Within GGA-PBE, HfTiV2O8 (P2) is found to have a formation energy of -2.79 eV per atom.
Within optB86b-vdW, AuMn$_2$Pd (Pmmm) (remark: doubtful: it includes the strain energy of another functional's geometry) is found to have a formation energy of -0.10 eV per atom.
Ag2PNS4 (Cm) was studied in LDA, where its formation energy equals 0.09 eV per atom.
Within GGA-PBE, InN$_6$Sc$_4$Y (Cm) (remark: doubtful: it includes the strain energy of another functional's geometry) is found to have a formation energy of -1.71 eV per atom.
Within SCAN, InBPAs (Pmm2) (remark: doubtful: it includes the strain energy of another functional's geometry) is found to have a formation energy of 0.06 eV per atom.
AgIn3 (Cmmm) was studied in r²SCAN, where its formation energy equals 0.05 eV per atom.
Within GGA-PBE, Ge$_5$Sn (R32) is found to have a formation energy of 0.31 eV per atom.
Within LDA, AlLi$_2$SbZn$_2$ (R3m) is found to have a formation energy of -0.22 eV per atom.
Within GGA-PBEsol, NbO$_8$V$_3$ (C2/m) is found to have a formation energy of -2.54 eV per atom.
Within GGA-PBEsol, AsCuMn$_2$Se$_4$ (Cm) is found to have a formation energy of -0.15 eV per atom.
Ga2SbCl (P-6m2) was studied in PET-MAD-S 1.6 (machine-learned potential) (remark: doubtful: it includes the strain energy of another functional's geometry), where its formation energy equals -0.22 eV per atom.
Within LDA, ordered Mg$_{0.5}$Zn$_{0.5}$O (R$\bar{3}$m) (remark: doubtful: it includes the strain energy of another functional's geometry) is found to have a formation energy of -2.29 eV per atom.
Within GGA-PBEsol, CoGe (F$\bar{4}$3m) is found to have a formation energy of 0.54 eV per atom.
Measurements on In2O3 (Ia-3) find a formation enthalpy of -221.3 kcal/mol (298 K). Rh2O3(II)-type In$_2$O$_3$ was studied in optB88-vdW (remark: doubtful: it includes the strain energy of another functional's geometry), where its formation energy equals -1.78 eV per atom.
Within SevenNet-0 (machine-learned potential), Al$_2$O$_6$PbZr (Imm2) is found to have a formation energy of -2.60 eV per atom.
Within MACE-MPA-0 (machine-learned potential), AsGeNb$_2$ (P6$_3$/mmc) (remark: doubtful: it relaxed to a cell whose proportions differ from the given one's by over 8%) is found to have a formation energy of -0.35 eV per atom.
CdPbSe$_2$ (P3m1) was studied in GGA-PBE, where its formation energy equals -0.49 eV per atom.
Within GGA-PBEsol, C$_2$MoTi (R$\bar{3}$m) is found to have a formation energy of -0.53 eV per atom.
AgAsNa (P6$_3$/mmc) was studied in r²SCAN, where its formation energy equals -0.21 eV per atom.
Nb5C6 (P63/mcm) was studied in GGA-PBE, where its formation energy equals -0.17 eV per atom.
Hf3ZrCP3 (Amm2) was studied in PET-OMAD-S (machine-learned potential), where its formation energy equals -1.22 eV per atom.
SbS (P63/mmc) was studied in SCAN, where its formation energy equals 0.10 eV per atom.
Within PBE+D3(BJ), PtSe$_4$Sn (P$\bar{3}$m1) is found to have a formation energy of -0.36 eV per atom.
Within rev-vdW-DF2, Br$_4$CaZn (P2/m) is found to have a formation energy of -1.66 eV per atom.
CaCuOSe (Pmmm) was studied in GGA-PBEsol, where its formation energy equals -1.05 eV per atom.
Within GGA-PBEsol, ordered Sn$_{0.5}$Ge$_{0.5}$S (R$\bar{3}$m) is found to have a formation energy of -0.37 eV per atom.
Within MS2, LuO$_3$Y (P3m1) is found to have a formation energy of -3.77 eV per atom.
Within revTPSS, GeSi$_5$W$_3$ (Cm) (remark: doubtful: it includes the strain energy of another functional's geometry) is found to have a formation energy of -0.42 eV per atom.
Experiment gives MgO (periclase, Fm-3m) a formation enthalpy of -601.49 kJ/mol (298 K, calorimetry). Within GGA-PBE, h-MgO is found to have a formation energy of -2.69 eV per atom.
Within SevenNet-l3i5 (machine-learned potential), Hg$_2$MgO$_5$Sn (P3m1) (remark: doubtful: it includes the strain energy of another functional's geometry) is found to have a formation energy of -0.92 eV per atom.
Within LDA, O$_4$SiTi (P$\bar{4}$2$_1$m) (remark: doubtful: it includes the strain energy of another functional's geometry) is found to have a formation energy of -3.26 eV per atom.
GaAl3O6 (R-3) (R-3 order with 12% unlike pairs) was studied in SevenNet-0+D3(BJ) (machine-learned potential), where its formation energy equals -2.83 eV per atom.